Computed values

With HSE06, we obtain for ordered Sr2.5Ca0.5SiO5 (C2/c, no. 15) a calculated bandgap of 5.46 eV.

With r²SCAN, we obtain for BiGa8As7 (F-43m, no. 216) a shear elastic modulus of 43 GPa and a Young's modulus E of 107 GPa.

With r²SCAN+rVV10, we obtain for Pt3Te7 (P-3, no. 147) a density of 9.63 g/cm^3, an energy relative to competing phases of 38 meV per atom, an E_coh of 3.94 eV per atom and a density of states at the Fermi energy of 0.33 per eV per atom.

Calculations on Al3Ta5C (P63/mcm, no. 193) with r²SCAN yield a ΔH_f of -0.41 eV per atom.

Calculations on Cu3NaGe4O12 (Im-3, no. 204) with r²SCAN (remark: the magnetic order is undecided) yield a largest atom-resolved magnetic moment of 0.47 μ_B, a saturation magnetic polarisation J_s of 0.13 T, an abs((N_↑ − N_↓)/(N_↑ + N_↓)) at E_F of 100 % and a lowest energy among non-FM spin configurations, referenced to FM of 1 meV per magnetic atom.

Calculations on a (001)-oriented surface of ordered SrSmGa0.75Al0.25O4 (P-1, no. 2) (against: CdTe) with band alignment in G0W0 (on r²SCAN's bands) (remark: 4f levels left out) yield a G₀W₀ ionisation potential (IP) of 5.94 eV, a depth of the G0W0 quasiparticle conduction band edge below the vacuum level of -0.39 eV, a conduction-band discontinuity ΔE_C with respect to CdTe (one-shot GW, lowest-energy surface) of 4.88 eV, a VBO for holes coming from CdTe (G₀W₀, most stable face) of -0.35 eV and a lower of the electron and hole barriers from CdTe (G0W0) of -0.35 eV.

With r²SCAN, we obtain for a (010)-oriented surface of La23RuO48 (Pm, no. 6) (remark: perhaps lowered by a distortion) a surface energy of 0.94 J/m².

With r²SCAN+rVV10, we obtain for BiSr2NaTe (P4/nmm, no. 129) a shear elastic modulus of 21 GPa and a Young's modulus E of 52 GPa.

With r²SCAN, we obtain for TiHf6N8 (P63mc, no. 186) an average volume per atom of 12.1 Å³/atom.

Calculations on Al5Rh3NiO (P-4m2, no. 115) with r²SCAN yield a net magnetization of 0.01 μ_B/atom.

With B3LYP, we obtain for Pt7AuO15F (P31) a net magnetization of 0.00 μ_B/atom.

With HSE06+D3, we obtain for Cs2AlAsS (C2/m) a calculated bandgap of 2.93 eV.

With r²SCAN, we obtain for Pt4Rh3As8P6 (P21/c, no. 14) an average volume per atom of 16.8 Å³/atom.

With r²SCAN, we obtain for SrPt (Fm-3m) a density of 8.21 g/cm^3, an energy relative to competing phases of 216 meV per atom and an E_coh of 4.42 eV per atom.

Calculations on a (032)-oriented surface of Al5LiSb4Te2 (C2, no. 5) with r²SCAN+rVV10 (remark: may be polar) yield a surface energy of 0.68 J/m².

Calculations on a (010)-oriented surface of Zr2Hf (Cmcm, no. 63) with r²SCAN yield a surface energy of 1.90 J/m².